Simulation summary

According to r2SCAN meta-GGA, AlBi2H2LiSr2 (112) [P-4m2, #115] has an ionization potential (IP) of 3.81 eV.
At the r2SCAN meta-GGA level, Al15Tb4Zr [R-3m, #166] shows an incompressibility of 86 GPa.
At the strained cells' levels (r2SCAN, without spin-orbit coupling) level, AlCuHg2Te4 [Pmn2_1, #31] shows a deformation potential constant for holes of 2.3 eV.
At the r2SCAN meta-GGA level, AlAs2LiSi7 [P6_3mc, #186] shows an incompressibility of 65 GPa.